When IrRuO4 [Cmmm] (1 + 1 superlattice) is calculated with r2SCAN, the near-Fermi-level density of states (DOS, window half-width ≈ 0.4 eV) is 0.455 states/eV per atom, the polarization-averaged intraband plasma energy is 3.465 eV and the product of resistivity and electron mean free path, averaged over directions is 13.93 10⁻¹⁶ Ω m².

We ran HSE03 on Ti2WC2Si [P3m1] and found that its near-Fermi-level density of states (DOS, window half-width ≈ 0.4 eV) is 0.330 states/eV per atom.

When WMg₃N₃ [Cmcm] is calculated with LDA, the near-Fermi-level density of states (DOS, window half-width ≈ 0.4 eV) is 0.092 states/eV per atom.

We ran PBEsol on Hf4AsPTe4 [C2/m] and found that its near-Fermi-level density of states (DOS, window half-width ≈ 0.4 eV) is 0.335 states/eV per atom.